Formula  Space group  Method  Volume per atom [Å3/atom]
CaRuSi  Pnma  r2SCAN  17.8